Calculated properties

- sapphire (Al₂O₃), substitutional Cr impurity at the Al site, charge -2, spin 5/2, about C3 symmetry, nucleus: O with 4 Al at 1.86 to 1.98 Å, 2.99 Å from the atom with the most spin, mean of 3 alike: DD-PBE0 on HSE06 geometries isotropic ¹⁷O hyperfine coupling a -4.28 MHz, axial ¹⁷O hyperfine coupling b (A∥ = a + 2b) -0.74 MHz, quadrupole coupling eQVzz/h of ¹⁷O 2.27 MHz, net spin on the atom (in its Voronoi cell) 0.029 electrons